First-principles data

Crystal; Space group; Functional; Remark; Alloy formation enthalpy from the R3m parent compounds SrLaPSe and SrLaPTe [meV atom⁻¹]
Sr3La3P3Te2Se; Cm; HSE06 hybrid DFT; doubtful: it includes the strain energy of another functional's geometry; 8.729